DD-RSH-CAM run on MgZn3Se4 in P-43m, C on Se's site, an ordered alloy (remark: a further charge may be stable) finished: minimum stable charge q_min = -2 e
r2SCAN meta-GGA run on amorphous indium gallium zinc oxide with an atomic ratio of In:Ga:Zn = 3:2:1, In atom (bonded to 5 O at 2.09 to 2.23 Å), defect-free, melt-quenched sample 6 (remark: such values missed their lab check, which had only other elements; a learned potential made the glass) finished: indium-115 quadrupolar coupling C_Q = -187 MHz, η (EFG) = 0.81
r2SCAN-D4//ωB97X-D3(BJ) run on Ta(NH2)2Cl3 + NH3 → Ta(NH2)3Cl2 + HCl (gas-phase protonolysis) (remark: the same calculation in ωB97M-V missed its lab check on activation energies; the saddle lies below the separated products) finished: enthalpy barrier at 298 K with respect to the free reactants on the singlet potential energy surface = 24.2 kJ/mol
rev-vdW-DF2 run on HCN adsorbed on Al/Ru-terminated RuAl(110) (remark: this method missed its lab check on binding energies) finished: harmonic Gibbs free energy of adsorption at 10 Pa and 200 °C = -1.03 eV, harmonic Gibbs free energy of adsorption at 10 Pa and 300 °C = -0.77 eV, harmonic Gibbs free energy of adsorption at 10 Pa and 400 °C = -0.51 eV
harmonic transition-state theory on r2SCAN+rVV10//rev-vdW-DF2 run on reaction Si2H6* → 2 SiH3* on Co/Si-terminated CoSi(100) precovered with 13.7 Si per nm², supercell area of 1.17 nm² (remark: the same calculation in rev-vdW-DF2 missed its lab check on clean surfaces' barriers; the slab's lower magnetic state isn't used) finished: log10 of the rate constant of the forward reaction in s⁻¹ at 200 °C = 1.7, log10 of the rate constant of the forward reaction in s⁻¹ at 300 °C = 3.4, log10 of the rate constant of the forward reaction in s⁻¹ at 400 °C = 4.6, log10(k_rev/s⁻¹) at 300 °C, per site at unit coverages = -7.8, log10 of the probability of reaction per surface impingement from the gas at 300 °C = -8.5
r2SCAN meta-GGA run on amorphous In-Ga-O with In:Ga = 1:1, O atom (bonded to 1 In and 3 Ga; 2.65 Å from the defect) at an O vacancy holding one H (charge -1; as H on metal; the missing O was bonded to 3 In and 1 Ga; nearest metals Ga at 1.9 Å, In at 2.4 Å, In at 2.6 Å, In at 2.7 Å and In at 3.1 Å) (remark: such values missed their lab check; a learned potential made the glass; it may ionize in a larger cell; metals trap two of the electrons, and in HSE06 such forms are almost never as stable as charge +1; includes a lasting rearrangement of the glass) finished: electric quadrupole coupling constant C_Q of the O-17 nucleus = -1.58 MHz, η (EFG) = 0.12
RPBE//r2SCAN+rVV10 run on otherwise uncovered (11-20) surface of InN, reaction H2(g) + C2H5* → H* + C2H6(g) (exchange with a surface group; the molecule's H atom bonds to the surface group's C atom, and the rest of the molecule stays on the surface) at a surface In atom, neighbouring N site occupied by H, cell area 1.40 nm² (remark: not checked against measurements) finished: binding energy before reaction (negative if bound) = 0.07 eV, ΔE_rxn from the separated reactants to the separated products = -0.50 eV, ΔE_rxn from the separated reactants to the adsorbed products, prior to desorption = -0.25 eV, desorption energy of the volatile product = -0.24 eV
DD-PBE0 on HSE06 geometries run on corundum (alumina), Hf at the Al position paired with an O self-interstitial, charge 0, spin 1/2, about C1 symmetry, nucleus: Hf with 7 O at 2.00 to 2.21 Å, part of the defect, 3.8 Å from the atom with the most spin (remark: this charge is never the stable one; the isotropic part lacks core polarization) finished: isotropic hyperfine coupling constant of ¹⁷⁷Hf = 23.3 MHz, ¹⁷⁷Hf anisotropic hyperfine parameter b (A∥ = a + 2b) = 3.98 MHz
RPBE-D3//r2SCAN+rVV10 run on atomic H adsorbed on amorphous Si3N4 with 4.3 NH2 and 4.3 NH per nm², θ = 0.86 nm⁻² (remark: not checked against measurements; a self-trapped state could be lower; one small patch, and a learned potential made the glass; the surface is metastable, as it has a lower form) finished: ΔE_ads (negative means binding) = -0.33 eV, adsorption energy per half H2 molecule consumed, free H2 as reference = 1.96 eV
TASK on r2SCAN geometries run on Hf-doped InGaZnO4 (R3m, 4% of In sites, 4.9×10²⁰ cm⁻³), Ga and Zn on distinct layers, neutral supercell dopants, host r2SCAN lattice constants, 3m site symmetry, SOC neglected (remark: the same calculation in HSE06 missed its lab check; another form is close in energy, and other methods may prefer it) finished: Fermi energy measured from the top of the valence band = 3.376 eV, upward shift of the absorption onset energy = 0.713 eV, m*_opt (electrons) = 0.373 m_0, unscreened plasma frequency = 1.35 eV
rev-vdW-DF2 run on Cu(P(CH3)3)Cp adsorbed on Al-terminated θ-CuAl2(001) precovered with 6.0 C2H5 per nm², 1.83 nm² cell (remark: the search may have missed a lower arrangement of the layer) finished: sum of net atomic Bader charges over the adsorbate = 0.03 e, adsorption-induced work function change = -0.03 eV, highest-frequency harmonic mode of the adsorbate = 3150 1/cm
optB88-vdW//rev-vdW-DF2 run on reaction Ru(EtCp)(dmpd)* → Ru(CH3C(CH2)CHC(CH2)CH2)(EtCp)* + H* on Ru(10-15) precovered with 5.9 NH per nm², 1.69 nm² cell, dmpd: 2,4-dimethylpentadienyl (remark: the same calculation in rev-vdW-DF2 missed its lab check on clean surfaces' barriers; the layer rearranges into a higher form than its reference, and a lower one may exist; the barrier may be far too high, as the path may not begin at the reactant's lowest pose; the search may have missed a lower arrangement of the layer) finished: forward barrier E_a,fwd, referenced to the adsorbed reactant = 1.46 eV
HSE06 ΔSCF on r2SCAN+rVV10 geometries run on hydroxyl-terminated wurtzite ZnO(0001) with bridging OH at a surface density of 5.6 nm⁻², surface O atom (bonded to H and Zn, and to O of the adsorbate; donating an H bond to O; 0.5 Å above the adsorbate-free surface's top heavy atom) beside adsorbed atomic O, θ = 0.92 nm⁻² (remark: the slab has an unscreened polarization field; the slab's own field lowers the top's lines by roughly 0.2 eV against the substrate's; a bond of the surface opens; less sure, as electrons probably drifted into a level that the hole pulls down) finished: BE(O 1s) relative to E_vac of the surface prior to adsorption (single-line experimental calibration) = 535.76 eV, binding energy offset of the oxygen 1s photoemission peak from the substrate's own peak = 2.65 eV
RPBE run on boron phosphide in F-43m, #216, stretched along [100], otherwise unconstrained (remark: past the first instability in r2SCAN) finished: true stress σ at a tensile strain of 30% = 64.2 GPa, true stress σ at a tensile strain of 32.5% = 65.1 GPa, true stress σ at a tensile strain of 35% = 65.4 GPa, true stress σ at a tensile strain of 37.5% = 64.7 GPa, true stress σ at a tensile strain of 40% = 63.2 GPa
r2SCAN on r2SCAN+rVV10 geometries run on amorphous WO3, reaction W-O + HBr → W-Br + H-O of one molecule with one W-O bond, at one 1.7 Å bond picked for a low transition state, with the attacked W bonded to 4 O, and the leaving O to 1 W (remark: the same calculation in r2SCAN+rVV10 missed its lab check on reaction energies; a learned potential made the glass; other bonds change too; its cells are open ones, with large voids; the search is unsure in glasses with a metal; the molecule splits at another bond first; the attacked bond doesn't fully break) finished: net reaction energy E_rxn (reference: molecule in vacuum and empty glass matrix, negative values favorable) = -0.99 eV
r2SCAN+rVV10//rev-vdW-DF2 run on surface step RhCl(PF3)2* + Si* → Rh(PF3)2* + SiCl* on an Rh(211) slab carrying 4.5 preadsorbed Si atoms per nm², supercell area of 1.78 nm² (remark: the same calculation in rev-vdW-DF2 missed its lab check on clean surfaces' barriers; the clean surface was searched harder than the layer; the slab's lower magnetic state isn't used; the clean surface's cell may differ in width) finished: coverage-induced shift of the transition-state energy from its clean-surface value, both relative to the gas phase = 0.10 eV
HSE06 hybrid DFT run on A-type lanthanum oxide, Ni at the La position, charge -1, spin 1, about C3v symmetry, nucleus: Ni with 4 O at 2.00 to 2.03 Å, part of the defect and with the most spin (remark: not checked against measurements) finished: nuclear quadrupole coupling constant e²qQ/h of ⁶¹Ni = 17.7 MHz, quadrupole asymmetry parameter = 0.00
RPBE//rev-vdW-DF2 run on the reaction CpH* → (Cp)* + H* on Al-terminated D023-ZrAl3(110) (remark: not checked against measurements) finished: reaction energy E_rxn, non-interacting separate adsorbates = -0.18 eV
harmonic transition-state theory on r2SCAN+rVV10//rev-vdW-DF2 run on decomposition of surface-bound CH3CH2I to surface-bound CH2CH2I and hydrogen adatom on Pt(111) (remark: the same calculation in rev-vdW-DF2 missed its lab check on barriers; further bonds break past the saddle) finished: log10 of the rate constant of the forward reaction in s⁻¹ at 200 °C = 11.1, log10 of the rate constant of the forward reaction in s⁻¹ at 300 °C = 11.3, log10 of the rate constant of the forward reaction in s⁻¹ at 400 °C = 11.5, log10(k_rev/s⁻¹) at 300 °C, per site at unit coverages = 9.1, log10 of the probability of reaction per surface impingement from the gas at 300 °C = 0.0
transition-state theory on r2SCAN+rVV10 run on SiN:H (Si-rich, amorphous, H content 13 at.%, model Si52N56H16), reaction Si-Si + NH3 → Si-NH2 + H-Si of one molecule with one Si-Si bond, one 2.37 Å bond picked to give a low product, attacked Si with 3 N + 1 Si and leaving Si with 3 N + 1 Si at 98°/98°/117° to the bond (remark: not checked against measurements; the glass is a bond-switching model; other bonds change too; may be several orders of magnitude too high; includes the molecule's move from another atom, where it may react more easily; no tunnelling or back reaction) finished: log10(k/s⁻¹) at 25 °C, with the molecule already next to the bond = -15.5
r2SCAN meta-GGA run on amorphous In-Ga-O with In:Ga = 2:1, O atom (bonded to 3 In and 1 Ga; 2.60 Å from the defect) at interstitial H (charge +1; as a hydroxyl; nearest metals In at 2.6 Å, In at 2.6 Å, In at 2.8 Å, Ga at 2.8 Å and Ga at 3.0 Å) (remark: such values missed their lab check; a learned potential made the glass) finished: electric quadrupole coupling constant C_Q of the O-17 nucleus = -2.16 MHz, η (EFG) = 0.46
DD-PBE0 on HSE06 geometries run on gallium nitride, Li at the Ga position paired with a H interstitial, charge +1, spin 1, about Cs symmetry, nucleus: Ga with 4 N at 1.91 to 1.99 Å and 1 Li at 2.59 Å, 1.99 Å from the atom with the most spin, mean of 2 alike (remark: the isotropic part lacks core polarization) finished: Fermi contact term for ⁶⁹Ga = -48.9 MHz, b(⁶⁹Ga) (axial hf term, A∥ = a + 2b) = 1.47 MHz
HSE06 on r2SCAN geometries run on amorphous indium gallium zinc oxide with an atomic ratio of In:Ga:Zn = 2:3:1, O atom (neighbours Ga at 1.91 Å (which has 4 O), In at 2.10 Å (5 O), In at 2.17 Å (6 O), Zn at 2.19 Å (5 O); 2.64 Å from the defect) at an O vacancy holding one H (charge -1; as H on metal; the missing O was bonded to 1 In, 2 Ga and 1 Zn; nearest metals Ga at 1.6 Å, Ga at 1.8 Å, Zn at 2.5 Å, In at 2.8 Å and Ga at 3.3 Å) (remark: such values missed their lab check; a learned potential made the glass; metals trap two of the electrons, and in HSE06 such forms are almost never as stable as charge +1) finished: electric quadrupole coupling constant C_Q of the O-17 nucleus = 3.26 MHz, η (EFG) = 0.41
LAK on r2SCAN geometries run on amorphous indium gallium zinc oxide with an atomic ratio of In:Ga:Zn = 1:3:6, O atom (bonded to 4 Zn; 3.60 Å from the defect) at an O vacancy (charge +2; the missing O was bonded to 1 Ga and 3 Zn; nearest metals Zn at 2.0 Å, Zn at 2.1 Å, Zn at 2.1 Å, Ga at 2.5 Å and Zn at 3.2 Å) (remark: such values missed their lab check; a learned potential made the glass; the sign means little, as η is near 1) finished: electric quadrupole coupling constant C_Q of the O-17 nucleus = -1.77 MHz
r2SCAN on r2SCAN+rVV10 geometries run on hydroxylated m-ZrO2(-111) surface with terminal OH, bridging OH and H2O coverages of 2.3, 2.3 and 2.3 nm⁻², N atom (in C9H24HfN3; bonded to 2 C and Hf; one of 2 alike) of the adsorbed product of the step O-H* + Hf(NEtMe)4 → O-Hf(NEtMe)3* + HNEtMe, θ = 0.75 nm⁻² (remark: the product may have lower forms) finished: Bader charge on N in the ground state = -1.28 e, Bader charge of N with the core hole (hole charge included) = -1.20 e, Bader electron gain ΔN of the adsorbate in response to core ionization (overestimates the transferred charge) = 0.17, max–min spread in initial-state N 1s chemical shifts among like atoms = 0.13 eV
transition-state theory on HSE06-D3(BJ)//r2SCAN+rVV10 with a CCSD(T) cluster correction run on H-covered Ge(111) with one adatom bound to each topmost Ge, etch step (*Ge)SiH2(OH) + H2O(g) → *GeH + SiH2(OH)2(g) (H2O breaking the last Si-Ge back bond), cell area 1.25 nm² (remark: r2SCAN+rVV10 missed its lab check on barriers) finished: log10 reaction rate (s⁻¹ per free site, from gas, 1 Torr, 25 °C) = -15.5, log10 reaction rate (s⁻¹ per free site, from gas, 1 Torr, 250 °C) = -7.9, log10 reaction rate (s⁻¹ per free site, from gas, 1 Torr, 600 °C) = -3.8, log10 of the elementary-step rate constant in s⁻¹ from the adsorbed state at T = 25 °C = -10.9, log10 of the elementary-step rate constant in s⁻¹ from the adsorbed state at T = 250 °C = -1.4, log10 of the elementary-step rate constant in s⁻¹ from the adsorbed state at T = 600 °C = 3.6
optB86b-vdW run on bilayer of H-MoSTe (S-Mo-Te from the bottom) midway between AbA BaB and AbA CbC stacking, stacking order: bottom → top, anions: uppercase (remark: not checked against measurements; rough, as the gap is nearly or fully closed; sensitive to the choice of valence shells) finished: total energy minus that of the AbA BaB stacking sequence = 26.84 meV per unit cell, distance from the top atomic plane of the lower layer to the bottom atomic plane of the upper layer = 3.356 Å
HSE06 + one-dimensional multiphonon theory run on m-hafnium oxide, Y at the Hf position paired with a vacant O site, 3-fold Hf-coordinated O site, mean distance 2.08 Å, total magnetic moment 1 μB for q = 0 and 0 μB for q = -1 (remark: other routes probably dominate; depends on where the coupling is taken; such values missed their lab check badly, and real capture can be far faster) finished: electron-capture cross section of the 0 charge state at room temperature, direct multiphonon process = 1.8e-16 cm², electron-capture cross section of the 0 charge state at 150 K, direct multiphonon process = 2.2e-16 cm², electron-capture cross section of the 0 charge state at 450 K, direct multiphonon process = 1.6e-16 cm², electron trapping coefficient at room temperature via direct multiphonon emission, trap charge state 0 prior to capture = 1.7e-09 cm³/s, apparent activation energy for thermally activated electron capture, from σ_n(T) near 300 K, capture at charge 0 = -0.01 eV
binary-encounter-Bethe (BEB) theory on Hartree-Fock orbitals with an ωB97M-V threshold run on gaseous Nb(O)Et3, name: triethyloxoniobium (remark: not checked against measurements) finished: total electron-impact ionization cross section Q_ion(10 eV) = 0.294 Å², total electron-impact ionization cross section Q_ion(12 eV) = 1.20 Å², total electron-impact ionization cross section Q_ion(15 eV) = 3.06 Å², total electron-impact ionization cross section Q_ion(20 eV) = 7.98 Å², total electron-impact ionization cross section Q_ion(30 eV) = 15.2 Å², total electron-impact ionization cross section Q_ion(50 eV) = 21.3 Å²
rev-vdW-DF2 run on adsorbate-free rutile-type GeO2(110), ordered monolayer of the carboxylic acid C7H6O2 (R-COOH → RCOO* + H*, R = phenyl, H* on a surface anion), molecules packed at 3.74 per nm², 2 to a cell (remark: not checked against measurements; sensitive to the slab's thickness) finished: ΔE_rxn per molecule (vs uncoated surface + gas, negative if favourable) = -2.13 eV, areal reaction energy ΔE/A (uncoated surface and gas as reference, ΔE < 0 favorable) = -8.0 eV/nm²
r2SCAN+rVV10 run on one Mn atom on free-standing pristine monolayer 1H-WSe2, at 4% biaxial tension, transition-state structure for through-plane migration across the sheet finished: E_def(sheet) = 2.79 eV
B3LYP-D4/C-PCM run on first TS in the aqueous-phase, NH3-promoted hydrolysis of the Si-N bond of silicon nitride modeled as the cluster Si(OH)2F-NHSiH3, 3 further explicit waters, etchant at 1 mol/L, associative path; at this point: Si-O forms and H transfer finished: length of the Si–N bond to the leaving group = 1.722 Å, magnitude of the imaginary vibrational frequency = 132 1/cm, Si···O distance for the bond being formed = 2.366 Å, ∠(forming bond, bond to LG) = 84 degrees